Calculated properties

At the GGA-PBEsol level, Sc2Ni2Si (Immm) shows an electronic density of states near the Fermi level (within about 0.2 eV) of 0.801 states/eV per atom.

At the r²SCAN level, Al5N2P2Sb (R3m) (+1.5% uniaxial strain along [11-20]) shows a calculated band gap of 0.00 eV.

According to SevenNet-0 (machine-learned potential), Cs4Sn3PbSb4 (P3m1) (biaxially strained by -2.4% in the (10-10) plane) has a strain-induced change in total energy of 2.536 meV/atom and an average in-plane normal stress (+ tensile, − compressive) of -0.331 GPa.

According to optB88-vdW, NbOIBr2 (C2) has a hole effective mass (harmonic mean over directions) of 1.911 m₀.

At the GGA-PBEsol level, ordered Ta0.5Nb0.5VO5 (Amm2) (remark: doubtful) shows a CBM effective mass of 1.03 m₀.

According to BEEF-vdW, NbRh2Hg (I4/mmm) has a heat of formation of -0.15 eV/atom.

According to r²SCAN, Sc3NiCu2 (Cmmm) (external pressure of 2 GPa) has a unit-cell edge length a of 4.514 Å, a b lattice parameter of 13.49 Å, a unit-cell edge length c of 3.188 Å, a density of 5.487 g/cc, a mean NN distance of 2.733 Å and a shortest Ni–neighbor distance in the first coordination shell of 2.710 Å.

At the r²SCAN level, Nb5Fe (Cmmm) (constrained to the V5Fe lattice) shows a minimum optical phonon frequency ω_min at the Γ point (imaginary modes negative) of 217.6 cm⁻¹.